| Compound | Symmetry | Method | Result |
|---|---|---|---|
| C4H8F2O6Pb2S2 | C2/c | r2SCAN+rVV10 | n(C 2p) per atom summed over filled states 3.2; carbon 2p band centre (filled states only, valence band top at zero) -4.53 eV; n(O 2p) per atom summed over filled states 4.8; oxygen 2p band centre (filled states only, valence band top at zero) -2.91 eV; n(S 3p) per atom summed over filled states 1.5; sulfur 3p band centre (filled states only, valence band top at zero) -6.23 eV |
| orthorhombic LaPt4Ga | Cmmm | DFT (r2SCAN) | n(Ga 4s) per atom summed over filled states 1.2; EF-referenced center of mass of the occupied Ga 4s partial DOS -7.65 eV; n(Ga 4p) per atom summed over filled states 2.3; EF-referenced center of mass of the occupied Ga 4p partial DOS -4.19 eV |
| Heusler Cu2HfAl | - | DFT (r2SCAN) | n(Cu 3d) per atom summed over filled states 9.6; EF-referenced center of mass of the occupied Cu 3d partial DOS -4.06 eV; n(Hf 5d) per atom summed over filled states 3.4; EF-referenced center of mass of the occupied Hf 5d partial DOS -3.13 eV; n(Al 3p) per atom summed over filled states 2.7; EF-referenced center of mass of the occupied Al 3p partial DOS -3.68 eV |
| Y4PdC2 | Cmcm | DFT (r2SCAN) | n(Y 4d) per atom summed over filled states 1.9; n(Pd 4d) per atom summed over filled states 9.3; EF-referenced center of mass of the occupied Pd 4d partial DOS -3.46 eV; n(C 2p) per atom summed over filled states 3.4; EF-referenced center of mass of the occupied C 2p partial DOS -1.61 eV |